formula & space group & functional & RI (long-wavelength limit) & ε$_{∞}$ & RI at 589 nm & long-wavelength Δn & birefringence Δn at 589 nm & V-number \\
\hline
C$_{8}$H$_{6}$Cl$_{2}$HgN$_{4}$ & P2/c & r2SCAN+rVV10 shifted to the HSE06 gap & 1.89 & 3.57 & 1.94 & 0.298 & 0.335 & 22 \\